Simulation summary

Q: What does HSE06 on r2SCAN geometries give for an O atom (neighbours In at 2.06 Å (which has 6 O), In at 2.07 Å (6 O), In at 2.14 Å (4 O); 3.14 Å from the defect) at an O vacancy with one H 3.4 Å away (charge 0; as H on metal; the missing O was bonded to 2 In and 1 Ga; the metals nearest to the vacant site are In at 2.0 Å, In at 2.1 Å, In at 3.4 Å, In at 3.5 Å and In at 3.7 Å) in amorphous ternary oxide containing indium and gallium in a mole ratio of 3 to 1 (remark: a learned potential made the glass; this form is never the stable one in HSE06)?
A: The net s spin on the atom (in its PAW sphere) is 0.007 electrons and the net p spin on the atom (in its PAW sphere) is 0.078 electrons.

Q: What does r2SCAN+rVV10 on rev-vdW-DF2 geometries give for an ordered monolayer of the alkyne C20H38 (R-C≡CH → RCC* + ½ H2, R = octadecyl) on (111) face of bare platinum (4.28 molecules per nm², 2 per cell) (remark: not checked against measurements; includes a rearrangement of the surface)?
A: The reaction energy per molecule (from the uncoated surface and the gas, negative if favourable) is -2.98 eV.